{"compound": "hydroxylated hexagonal La2O3(0001), with 10.0 OH per nm²", "system": "Cl atom (in Cl5Si2; bonded to Si) of the adsorbed product of the step O-H* + Si2Cl6 → O-Si(SiCl3)Cl2* + HCl (SiCl3 = trichlorosilyl), coverage 0.83 per nm²", "method": "r2SCAN ΔSCF on r2SCAN+rVV10 geometries", "remark": "its lab check passed, but had no case like this; one of several forms of this termination; the surface is metastable, as it has a lower form; the product may have lower forms; a little less sure, as it converged slowly", "core-level Cl 2p3/2 binding energy (from the vacuum level of the adsorbate-free surface, calibrated to one measured line) [eV]": 201.88}
{"compound": "β-Si3N4(0001) surface with 6.0 NH2/nm² and 6.0 NH/nm²", "system": "reaction N-H* + Mn(EtCp)2 → N-Mn(EtCp)* + EtCpH (first ligand exchange), in-plane supercell area 1.50 nm²", "method": "HSE06-D3(BJ)//r2SCAN+rVV10", "remark": "not checked against measurements", "desorption energy of the gaseous product [eV]": 0.29}
{"compound": "IrSi", "space_group": "Pnma", "system": "interstitial Fe", "method": "RPBE on r2SCAN geometries", "remark": "not checked against measurements", "solution energy (against bulk Fe) [eV]": 1.15}
{"compound": "amorphous Ga-Zn oxide (Ga:Zn = 5:1)", "system": "Ga atom (bonded to 6 O; 3.78 Å from the defect) at interstitial H (charge -1; as a hydroxyl; nearest metals Ga at 2.3 Å, Ga at 2.4 Å, Ga at 2.6 Å, Zn at 2.7 Å and Ga at 3.1 Å)", "method": "r²SCAN", "remark": "not checked against measurements; a learned potential made the glass; metals trap two of the electrons; without the cell's charged background, about 0.2 eV higher per unit of positive charge; with the core hole its sign may differ", "initial-state Ga 1s binding-energy shift (relative to its element's mean in the defect-free film) [eV]": -0.04, "initial-state Ga 1s binding-energy shift (relative to the same atom without the defect) [eV]": -0.05}
{"compound": "Ti-alloyed polar Pca2₁ ZrO2 with Ti on 12.5% of cation sites", "system": "film orientation (111), +2% biaxial strain, single quasi-random Zr28Ti4O64 supercell, lowest unconstrained path located for switching 32 formula units", "method": "HSE06 on r2SCAN+rVV10 geometries", "remark": "not checked against measurements; the polar phase is strongly distorted", "switching barrier [meV per formula unit]": 4.5}
{"compound": "B out-diffusion at the Si-terminated tetragonal WSi2(112) surface", "system": "θ_B = 1.2 nm⁻², IS: lowest subsurface minimum at depth ≤ 2.15 Å, FS: lowest on-surface minimum", "method": "r2SCAN+rVV10 + harmonic transition-state theory on rescaled rev-vdW-DF2 geometries and vibrations", "remark": "not checked against measurements", "log10 of the rate constant in s⁻¹ (200 °C)": 4.5, "log10 of the rate constant in s⁻¹ (300 °C)": 6.0, "log10 of the rate constant in s⁻¹ (400 °C)": 7.1}
{"compound": "gaseous CrO", "system": "name: chromium monoxide", "method": "G0W0@ωB97X-D3(BJ)//ωB97X-D3(BJ)", "remark": "not checked against measurements", "binding energy of occupied level 7 (counted from the highest, with levels of like energy grouped) [eV]": 11.8, "binding energy of occupied level 8 (counted from the highest, with levels of like energy grouped) [eV]": 12.1, "binding energy of occupied level 9 (counted from the highest, with levels of like energy grouped) [eV]": 12.3, "binding energy of occupied level 10 (counted from the highest, with levels of like energy grouped) [eV]": 26.5, "binding energy of occupied level 11 (counted from the highest, with levels of like energy grouped) [eV]": 27.2}
{"compound": "Mg_Si substitutional defect at the coincidence-site-lattice interface of Si-terminated CoSi2(111) with β-phase Si3N4(0001)", "system": "one impurity atom per 0.49 nm², near-coincidence match of 4:1 surface cells, in-plane rotation 0°, misfit accommodated by straining Si3N4 -1.2% and -1.2%", "method": "RPBE", "remark": "the same calculation in r2SCAN missed its lab check; an idealized interface, with no sites tried inside the Si3N4; depends on the coverage, as the cell is narrow; the fracture surfaces are metastable", "Rice-Wang change in the work of separation per solute atom (negative if embrittling) (solute on the CoSi2 fracture surface) [eV]": -0.30}
{"compound": "4H-SiC", "space_group": "P63mc", "system": "Ga on Si's site next to interstitial F, 4H polytype, charge -1, spin 1/2, on the hexagonal site of Si, about C1 symmetry, nucleus: Si with 4 C at 1.83 to 1.89 Å, 1.83 Å from the atom with the most spin, mean of 2 alike", "method": "HSE", "remark": "this charge is never the stable one; the isotropic part lacks core polarization", "isotropic ²⁹Si hyperfine coupling a [MHz]": 29.6, "axial ²⁹Si hyperfine coupling b (A∥ = a + 2b) [MHz]": -0.98}
{"compound": "substitutional magnesium (Mg_Al) near the interface in an amorphous Al2O3-on-InGa3Zn2O8 stack, both layers amorphous", "system": "at a depth of 0.0 Å in amorphous InGa3Zn2O8 from interface 1, 5-fold coordinated by O", "method": "TASK", "remark": "one site in one model; involves a charge at which the stack's own anions bond to each other; the same calculation in HSE06 missed its lab check", "effective correlation energy U (charge 0) [eV]": 0.18}
{"compound": "HfSiO4", "space_group": "I4_1/amd", "system": "interstitial Ta", "method": "r²SCAN", "remark": "the spin is unsure; a lower state may be missing; this charge state isn't settled", "local moment on the Ta atom (charge +4, in its PAW sphere) [μB]": 0.53, "local moment on the Ta atom (charge +2, in its PAW sphere) [μB]": 0.58, "local moment on the Ta atom (charge 0, in its PAW sphere) [μB]": 0.63, "local moment on the Ta atom (charge -2, in its PAW sphere) [μB]": 0.59, "local moment on the Ta atom (charge -4, in its PAW sphere) [μB]": 0.47}
{"compound": "[Cr(C2H8N2)2(H2O)2]3+ (solvent: water)", "system": "octahedral, quartet, ligand bound by 4 amine N; ligand, in any protonation state: ethylenediamine", "method": "B3LYP-D4/C-PCM with 12 explicit outer waters", "mean bond length from Cr to the ligand's amine N [Å]": 2.084, "mean bond length from Cr to water [Å]": 2.006, "number of hydrogen bonds donated to the outer waters": 9, "number of hydrogen bonds accepted from the outer waters": 1}